Simulation summary

crystal  case  functional  remark  result
bcc Mo(211) roughened by 0.75 monolayer of its own atoms on random lattice sites  mean of 2 samples, 146 Å² surface cell  LAK + Boltzmann transport  the same calculation in r2SCAN missed its lab check  non-specularity 1 − p of electron scattering (0 if specular) 0.748; surface-scattering contribution to the resistivity–thickness product per surface, thick-film limit, averaged over current directions 8.87 μΩ cm nm; thickness-normalized surface resistivity contribution, Δρ·t per surface, thick film, [1-1-1] current direction 7.90 μΩ cm nm; thickness-normalized surface resistivity contribution, Δρ·t per surface, thick film, [01-1] current direction 9.84 μΩ cm nm
bcc W(100) roughened by a compact island of about half a monolayer of its own atoms  161 Å² surface cell  PBEsol + SOC + Boltzmann transport  the same calculation in r2SCAN missed its lab check; the bare face reconstructs in this cell  non-specularity 1 − p of electron scattering (0 if specular) 0.754; dρ/d(1/t) per surface in the thick-film limit 15.24 μΩ cm nm
hcp Ru(10-10) with 7.6 C atoms per nm², deposited at random and annealed  mean of 2 samples, cut with its top layer 0.78 Å above the next, 92 Å² surface cell  PBEsol + Boltzmann transport  the same calculation in r2SCAN missed its lab check  non-specularity 1 − p of electron scattering (0 if specular) 0.777; surface-scattering contribution to the resistivity–thickness product per surface, thick-film limit, averaged over current directions 5.27 μΩ cm nm; thickness-normalized surface resistivity contribution, Δρ·t per surface, thick film, [1-210] current direction 6.96 μΩ cm nm; thickness-normalized surface resistivity contribution, Δρ·t per surface, thick film, [0001] current direction 3.58 μΩ cm nm
fcc Ir(100) roughened by a two-layer-high mound of about one monolayer of its own atoms  118 Å² surface cell  r2SCAN + Boltzmann transport  this method missed its lab check  non-specularity 1 − p of electron scattering (0 if specular) 0.917; dρ/d(1/t) per surface in the thick-film limit 6.80 μΩ cm nm
Al-terminated CsCl-type NiAl(100) with one adsorbed Ru atom per cell  131 Å² surface cell  r2SCAN + Boltzmann transport  this method missed its lab check on pure metals  non-specularity 1 − p of electron scattering (0 if specular) 0.282; dρ/d(1/t) per surface in the thick-film limit 3.20 μΩ cm nm; diffuse surface scattering cross section per defect 34.0 Å²; Δ(ρd) at 1 defect/nm², relative to the clean surface 3.87 μΩ cm nm
Al-terminated θ-CuAl2(101) with a flat, clean surface  cut with its top layer 0.34 Å above the next (Cu) layer, primitive surface cell  r2SCAN + Boltzmann transport  this method missed its lab check on pure metals  non-specularity 1 − p of electron scattering (0 if specular) 0.946; surface-scattering contribution to the resistivity–thickness product per surface, thick-film limit, averaged over current directions 14.21 μΩ cm nm; thickness-normalized surface resistivity contribution, Δρ·t per surface, thick film, [010] current direction 14.96 μΩ cm nm; thickness-normalized surface resistivity contribution, Δρ·t per surface, thick film, [10-1] current direction 13.48 μΩ cm nm; drift-momentum loss fraction 1 − p on electron scattering, as calculated before relaxation (specular = 0) 0.973; Δρ·d per surface, thick-film limit, p = 0 15.02 μΩ cm nm
rough fcc Cu(110) surface with 0.25 monolayer of self-adatoms randomly distributed over lattice sites  mean of 2 samples, 108 Å² surface cell  PBEsol + Boltzmann transport  the same calculation in r2SCAN missed its lab check  non-specularity 1 − p of electron scattering (0 if specular) 0.280; surface-scattering contribution to the resistivity–thickness product per surface, thick-film limit, averaged over current directions 3.67 μΩ cm nm; thickness-normalized surface resistivity contribution, Δρ·t per surface, thick film, [1-10] current direction 3.06 μΩ cm nm; thickness-normalized surface resistivity contribution, Δρ·t per surface, thick film, [001] current direction 4.28 μΩ cm nm